First-principles data

A Ga atom (bonded to 4 O; 3.54 Å from the defect) at an O vacancy holding one H (charge -1; as H on metal; the missing O was bonded to 2 In and 2 Zn; nearest metals In at 1.7 Å, In at 2.1 Å, Zn at 2.3 Å, Zn at 2.3 Å and In at 3.2 Å) in In-Ga-Zn oxide (amorphous, 4:2:3 metal atomic ratio) was studied in HSE06 on r2SCAN geometries (remark: such values missed their lab check; a learned potential made the glass; metals trap two of the electrons, and in HSE06 such forms are almost never as stable as charge +1), where its ⁷¹Ga quadrupole coupling C_Q (eQV_zz/h) equals 16.5 MHz.
Within DFT (r2SCAN), an O atom (neighbours Zn at 1.90 Å (which has 4 O), In at 2.07 Å (4 O), In at 2.10 Å (6 O); 3.11 Å from the defect) at an O vacancy holding two H (charge 0; as two H on metals; the missing O was bonded to 3 In and 1 Zn; nearest metals In at 2.0 Å, In at 2.1 Å, In at 2.4 Å, Zn at 2.7 Å and In at 3.3 Å) in In-Zn-O in the amorphous phase (In:Zn at. ratio 2:1) (remark: such values missed their lab check; a learned potential made the glass) is found to have a ¹⁷O quadrupole coupling constant (C_Q) of 4.39 MHz and an electric-field-gradient (EFG) asymmetry η of 0.65.
A surface O atom (bonded to 2 H and Hf; donating an H bond to Cl, donating an H bond to O; 0.1 Å below the adsorbate-free surface's top heavy atom) beside intact adsorbed SiCl2 on a-HfO$_2$ with OH coverage of 6.7 nm⁻² (surface coverage 0.84 nm⁻²) was studied in HSE06 ΔSCF on r2SCAN+rVV10 geometries (remark: its lab check passed, but had no case like this; one small patch, and a learned potential made the glass; a bond of the surface opens), where its O 1s BE (vs. E$_{vac}$ of the adsorbate-free surface, one-point calibration to experiment) equals 537.83 eV and its XPS chemical shift of O 1s from the substrate component equals 3.48 eV.
Within r2SCAN on r2SCAN+rVV10 geometries, a freestanding ZrO$_2$ membrane with (001) faces and 6 cation layers, derived from the antipolar orthorhombic Pbca polymorph (bare slab with 2 Y replacing Zr in the second cation layer and 1 oxygen vacancy per 53 Å² in-plane cell, indices in the 10.1 × 5.3 × 5.1 Å basis) (remark: not checked against measurements) is found to have a dopant solution energy (bixbyite Y$_2$O$_3$ consumed, monoclinic ZrO$_2$ formed) of -0.195 eV per Y and a doping-induced change in the vacuum level difference (dopant-side surface minus opposite surface) of 1.10 eV.
The $\mathrm{v_{Ga}}$–$\mathrm{F_{O}}$ center in β-Ga$_2$O$_3$ (space group C2/m, No. 12) (CN(Ga site) = 4 O at 1.84 Å on average, CN(O site) = 3 Ga at 1.91 Å on average, total moment 1 μ_B in the -1 charge state and 0 μ_B in the -2 charge state, using the metastable structure of the -1 charge state) was studied in HSE06 + one-dimensional multiphonon theory (remark: the carrier changes its orbital on the way; such values missed their lab check badly, and real capture can be far faster), where its σ$_n$ (direct multiphonon, 300 K, q = -1) equals 1.6e-20 cm², its σ$_n$ (direct multiphonon, 150 K, q = -1) equals 8e-22 cm², its σ$_n$ (direct multiphonon, 450 K, q = -1) equals 1.4e-19 cm², its electron capture coefficient C$_n$ at room temperature by direct multiphonon capture, initial charge state -1 equals 3.7e-13 cm³/s and its E$_σ$ for electron capture near 300 K, initial charge state q = -1 equals 0.13 eV.
Within hybrid DFT (HSE06), O interstitial in amorphous In-Ga-Zn-O (In:Ga:Zn = 3:1:1) (site hosting a peroxide (O–O) dimer at q = 0, O neighbours In at 2.23, 2.26 Å, partner O neighbours In at 2.08 Å and Ga at 2.14 Å, n-type limit with E$_F$ at the CBM, O chemical potential from ½O$_2$) (remark: a learned potential made the glass; not checked against measurements, and a related check on crystals missed; one site in one model; includes a lasting rearrangement of the glass) is found to have a formation energy of the defect in the -2 charge state of -0.35 eV.
Within LAK on r2SCAN geometries, an In atom (bonded to 5 O; 2.65 Å from the defect) at interstitial H (charge -1; as a hydroxyl; nearest metals Zn at 2.6 Å, In at 2.6 Å, In at 2.7 Å, In at 2.8 Å and In at 2.8 Å) in In-Zn-O in the amorphous phase (In:Zn at. ratio 5:1) (remark: such values missed their lab check, which had only other elements; a learned potential made the glass; it may ionize in a larger cell; metals trap two of the electrons, and in HSE06 such forms are almost never as stable as charge +1; includes a lasting rearrangement of the glass) is found to have a ¹¹⁵In C_Q of 315 MHz.
Within PBEsol on rescaled r2SCAN geometries, an excess bromine atom in a-Ta$_{36}$Si$_{14}$N$_{50}$ (average over simulation cells, zero-point energy not included) (remark: not checked against measurements; a most stable site has a host atom moved to another place, and a lower one may have been missed; one hop may have a higher saddle; an unconverged hop may be higher; leaves out a cell with no converged saddle; for H in metallic glasses such barriers are mostly above the measured ones; a learned potential made the glass) is found to have a diffusion energy barrier of 4.16 eV.
Reacted SiH3Cl (split into SiH3 (on Ge) and Cl (on Ge)) on Ge(100)-p(2×2) (clean, buckled dimers) (surface coverage 0.78 nm⁻²) was studied in r2SCAN on r2SCAN+rVV10 geometries (remark: other products may be lower), where its E$_{vac}$(with adsorbate) − E$_{vac}$(without adsorbate) equals 0.20 eV.
An F atom (bonded to Si of the surface) of reacted WF6 (split into F5W (on N) and F (on Si)) on amorphous Si3N4 with 4.3 F and 4.3 NH per nm² (coverage 0.86 per nm²) was studied in r2SCAN on r2SCAN+rVV10 geometries (remark: one small patch, and a learned potential made the glass; the surface is metastable, as it has a lower form; other products may be lower), where its F Bader charge (ground state) equals -0.86 e, its Bader charge on core-ionised F, counting the hole's positive charge equals -0.04 e and its change in adsorbate Bader electron population from the ground state to the core-hole state (overestimates electron transfer) equals 0.07.
Within rev-vdW-DF2, Rh(hfac)* + O* to Rh* + CF$_3$C(O)$_2$CHC(CF$_3$)O* on rhodium(100) (hfac: hexafluoroacetylacetonate) (remark: this method puts whole depositions too far uphill; a bond is so stretched that an adsorbate may be little more than its pieces) is found to have a ΔE$_{rxn}$ (species adsorbed separately) of 0.61 eV.
Within DD-PBE0 on HSE06 geometries, the $\mathrm{Li_{i}}$–$\mathrm{Mn_{Ga}}$ center in wurtzite GaN (charge +1, spin 2, about C1 symmetry, nucleus: Li with 3 N at 1.93 to 1.97 Å, 5 Ga at 2.33 to 2.44 Å and 1 Mn at 2.35 Å, part of the defect, 2.35 Å from the atom with the most spin) is found to have a ⁷Li isotropic hyperfine coupling constant of 1.46 MHz, a ⁷Li dipolar hyperfine coupling T (A∥ = a$_{iso}$ + 2T) of 2.33 MHz, a C$_Q$(⁷Li) of -0.17 MHz and a Voronoi atomic spin population ρ of 0.024 electrons.
the reaction Ir(cyclo[CCHCHCHCH])(CO)2* → Ir(CO)2* + cyclo[CCHCHCHCH]* on Ir(211) was studied in harmonic transition-state theory on optB88-vdW//rev-vdW-DF2 (remark: the same calculation in rev-vdW-DF2 missed its lab check on barriers; an adsorbate's ring lies on the surface, and has nearly left its metal; no saddle, and the path may rise further), where its base-10 logarithm of the forward reaction rate constant in s⁻¹ at 200 °C equals 7.4, its base-10 logarithm of the forward reaction rate constant in s⁻¹ at 300 °C equals 8.3 and its base-10 logarithm of the forward reaction rate constant in s⁻¹ at 400 °C equals 9.0.
Within r2SCAN+rVV10, a freestanding Hf$_{0.5}$Zr$_{0.5}$O$_2$ membrane with (100) faces and 6 cation layers, derived from the antipolar orthorhombic Pbca polymorph (cations ordered in alternating Hf and Zr planes, 1 NH$_3$ added to each face of the 27 Å² surface cell, Miller indices for a 10.0 × 5.2 × 5.1 Å cell) (remark: the same calculation in HSE06 missed its lab check; sensitive to the arrangement of H; the k-mesh can miss a band edge) is found to have an E$_{vac}$ − E$_{VBM}$(bulk) averaged over both surfaces of 5.78 eV.
gaseous In(NEtMe)3 (name: tris(ethylmethylamido)indium) was studied in binary-encounter-Bethe (BEB) theory on G0W0 levels//ωB97X-D3(BJ) (remark: not checked against measurements), where its Maxwellian electron-impact ionization rate coefficient at T$_e$ = 2 eV equals 1.7e-15 m³/s, its Maxwellian electron-impact ionization rate coefficient at T$_e$ = 3 eV equals 1e-14 m³/s, its Maxwellian electron-impact ionization rate coefficient at T$_e$ = 5 eV equals 5.9e-14 m³/s and its Maxwellian electron-impact ionization rate coefficient at T$_e$ = 10 eV equals 2.9e-13 m³/s.
an N vacancy near the interface of Si3N4 on the polar faces of Al0.25Ga0.75N (3.4 Å into the amorphous Si3N4 from interface 1, the metal face, (0001), of Al0.25Ga0.75N against Si3N4, total charge +1, reaction: the N vacancy + H2 → 2 H on its cations) was studied in r2SCAN + transition-state theory with a kT/h prefactor (remark: one path at one site in one model; not checked against measurements), where its log10(k$_{forward}$ [s⁻¹]), ZPE included, at 125 °C equals 3.2, its log10(k$_{forward}$ [s⁻¹]), ZPE included, at 400 °C equals 7.4, its log10(k$_{rev}$/s⁻¹) with zero-point energy correction at 125 °C equals -7.5 and its log10(k$_{rev}$/s⁻¹) with zero-point energy correction at 400 °C equals 1.1.
Within r2SCAN+rVV10, a pseudomorphically strained Ag thin film on an adsorbate-free cubic TaN(100) substrate (remark: this method missed its lab check on wetting; includes a change of the substrate itself; a soft, vacancy-free slab, unlike the real crystal) is found to have an incremental formation energy per atom of layer 3 vs. unstrained bulk metal of -0.05 eV.
Within LAK on r2SCAN geometries, MgZnO$_2$(Pmc21):Nb_Zn 12.5%, 2.6×10²¹ cm⁻³ (ordered (non-random) alloy, ordered array of neutral dopants, undoped-host r2SCAN cell, site point group Cs, SOC off) (remark: not checked against measurements; the host is distorted throughout the cell; another form is close in energy, and other methods may prefer it) is found to have a theoretical first moment of the majority-spin Nb d-derived in-gap band, measured from the VBM of 3.17 eV, a theoretical E$_d$,min − E$_V$ for the majority-spin Nb d level in the gap of 3.14 eV, a theoretical top of the majority-spin Nb d level in the gap above the valence band edge of 3.19 eV, a filling of the majority-spin Nb d level in the gap of 100 % and a percentage of the majority-spin Nb d level in the gap residing on Nb of 80 %.
Within r2SCAN+rVV10, a gain peak (mostly the As-H stretch of AsH2 bonded to Si) in the infrared difference spectrum (after less before, reacting groups only, field normal to the surface, 20 cm-1 line width) of the step AsH3(g) → AsH2* + H* (at the two atoms of one dimer (bare Si and bare C)) on clean Si(001)-2×1 (2.4 nm² cell) (remark: the product may have lower forms) is found to have a harmonic frequency of 2132 cm^-1.
Within LAK on r2SCAN geometries, the 3C polytype of SiC (F-43m) in which thallium substitutes for 1.56% of the carbon atoms (7.6×10²⁰ dopants per cm³) (neutral dopants in a periodic supercell, undoped r2SCAN lattice parameters, without SOC) (remark: not checked against measurements) is found to have a projection of the CBM state onto Tl of 2.2 % and a CBM exchange splitting ΔE$_{ex}$ (minority − majority) of 0.004 eV.
An O atom (bonded to 1 In and 2 Ga at 1.87 to 2.21 Å) in amorphous In-Ga-Zn oxide (In:Ga:Zn = 3:2:1) (defect-free, quenched sample 7) was studied in HSE06 on r2SCAN geometries (remark: such values missed their lab check; a learned potential made the glass), where its ¹⁷O quadrupole coupling constant (C_Q) equals 5.88 MHz.
Within HISS, the $\mathrm{Fe_{Zn}}$ defect in zinc-blende ZnSe (μ$_{tot}$(q = +1) = 5 μB, μ$_{tot}$(q = 0) = 4 μB) is found to have an offset ΔQ of the potential energy curve minima for charge states +1 and 0 of 1.94 amu^½ Å and a largest single-atom relaxation between charge states +1 and 0 of 0.07 Å.
Within PBEsol ΔSCF on r2SCAN+rVV10 geometries, a Sn atom (bonded to 4 N, and to O of the surface) of intact adsorbed Sn(NMe2)4 on dehydrated amorphous SiO$_2$ with strained, exposed Si sites and 1.4 free OH/nm² (surface coverage 0.69 nm⁻²) (remark: its lab check passed, but had no case like this; one small patch, and a learned potential made the glass; the surface is metastable, as it has a lower form; its calibration, in a metal, may not carry over) is found to have a Sn 3d5/2 BE (vs. E$_{vac}$ of the adsorbate-free surface, one-point calibration to experiment) of 492.60 eV.
Within r2SCAN+rVV10 on rescaled r2SCAN geometries, the bound Br–vacancy pair, with the vacancy on the V site, in VSi$_2$ (space group P6$_2$22, No. 180) (4 V and 8 Si neighbouring Br, after migration of one Si from its own sublattice to that of V, energy to create the vacancy included, Br supplied by Br$_2$ gas, V removed to a pure V reservoir) (remark: not checked against measurements) is found to have a dissolution energy neglecting zero-point vibrations of 7.19 eV and a solution energy including r2SCAN zero-point energy of 7.21 eV.